{"compound": "tetragonal ordered Hg0.5Cd0.5Te", "space_group": "#115", "method": "r2SCAN+rVV10", "formation energy [eV/atom]": -0.33}
{"compound": "orthorhombic Cs3TaTe4", "space_group": "#62", "system": "spin polarization neglected", "method": "r2SCAN+rVV10", "formation energy [eV/atom]": -1.04}
{"compound": "Ba2HfTaO6", "space_group": "Fm-3m", "method": "r²SCAN", "formation energy [eV/atom]": -3.38}
{"compound": "ScAl4Ti5N10", "space_group": "P3m1", "method": "r²SCAN", "formation energy [eV/atom]": -1.77}
{"compound": "orthorhombic palladium dioxide", "space_group": "#58", "method": "r2SCAN+rVV10", "formation energy [eV/atom]": -0.51}
{"compound": "tetragonal SrLaNiO4", "space_group": "#107", "method": "r2SCANh", "formation energy [eV/atom]": -2.69}
{"compound": "LiC6", "space_group": "P6/mmm", "method": "r2SCAN+rVV10", "formation energy [eV/atom]": -0.03}
{"compound": "hexagonal La2Zn6Sn3", "space_group": "#189", "method": "r²SCAN", "formation energy [eV/atom]": -0.41}
{"compound": "DyLuS3", "space_group": "Pnma", "system": "no spin", "method": "r2SCANh", "formation energy [eV/atom]": -2.38}
{"compound": "rhombohedral thallium antimony telluride", "space_group": "#166", "method": "r2SCAN+rVV10", "formation energy [eV/atom]": -0.25}
{"compound": "rhombohedral InNbO3", "space_group": "#160", "method": "r²SCAN", "formation energy [eV/atom]": -2.17}
{"compound": "Na4Bi3", "space_group": "Immm", "method": "vdW-DF3-opt2", "formation energy [eV/atom]": -0.32}
{"compound": "Cs3InBiAs", "space_group": "Ima2", "method": "r2SCAN+rVV10", "formation energy [eV/atom]": -0.57}
{"compound": "monoclinic CuAgAsP3", "space_group": "#14", "method": "r2SCAN+rVV10", "formation energy [eV/atom]": -0.05}
{"compound": "monoclinic LiAlW2Si3N8", "space_group": "#6", "method": "r²SCAN", "formation energy [eV/atom]": -1.13}
{"compound": "orthorhombic YNiAl2", "space_group": "#63", "method": "r²SCAN", "formation energy [eV/atom]": -0.68}
{"compound": "tetragonal Mo4OsSi3", "space_group": "#140", "method": "r²SCAN", "formation energy [eV/atom]": -0.31}
{"compound": "hexagonal Y3Mg3N5", "space_group": "#194", "method": "HSE06", "formation energy [eV/atom]": -1.31}
{"compound": "tetragonal BiGa2O4", "space_group": "#141", "method": "r²SCAN", "formation energy [eV/atom]": -1.66}
{"compound": "rhombohedral ScInS2", "space_group": "#166", "method": "HSE06", "formation energy [eV/atom]": -1.45}
{"compound": "trigonal Mg2TiH6", "space_group": "#164", "method": "r²SCAN", "formation energy [eV/atom]": -0.31}
{"compound": "LiInGe3", "space_group": "I-4", "method": "r2SCAN+rVV10", "formation energy [eV/atom]": -0.12}
{"compound": "tetragonal Sr3BiF4", "space_group": "#123", "method": "r²SCAN", "formation energy [eV/atom]": -3.45}
{"compound": "monoclinic DySb3Se6", "space_group": "#11", "method": "r2SCAN+rVV10", "formation energy [eV/atom]": -0.74}
{"compound": "tetragonal Ir2MnSi", "space_group": "#139", "method": "r²SCAN", "formation energy [eV/atom]": -0.54}
{"compound": "orthorhombic sodium cobalt oxide", "space_group": "#33", "method": "r2SCAN+U", "formation energy [eV/atom]": -1.41}
{"compound": "rhombohedral ordered Ge0.8Si0.2Te", "space_group": "#160", "method": "r2SCAN+rVV10", "formation energy [eV/atom]": 0.01}
{"compound": "monoclinic nitryl fluoride", "space_group": "#15", "method": "r2SCAN+rVV10", "formation energy [eV/atom]": -0.53}
{"compound": "orthorhombic hexavanadium tridecaoxide", "space_group": "#69", "method": "r²SCAN", "formation energy [eV/atom]": -2.58, "experiment": "V6O13 (C2/m): formation enthalpy = -4456 kJ/mol (298 K)"}
{"compound": "trigonal Mg2Sb2Te5", "space_group": "#164", "method": "r2SCAN+rVV10", "formation energy [eV/atom]": -0.51}
{"compound": "tetragonal Li13Cr3Mn2Si10HF10", "space_group": "#99", "method": "r²SCAN", "formation energy [eV/atom]": -1.73}
{"compound": "monoclinic Tl4SiS4", "space_group": "#9", "method": "HSEsol", "formation energy [eV/atom]": -0.56}